| formula | symmetry | system | theory | maximum long-time d-shell magnetic moment in the paramagnetic phase [μ_B] | maximum equal-time d-shell moment [μ_B] | quasiparticle mass renormalisation |
|---|---|---|---|---|---|---|
| PdCoB₂ | Pmc2₁, no. 26 | superlattice period 1 + 1 | PBEsol+DMFT | 0.207 | 1.431 | 1.319 |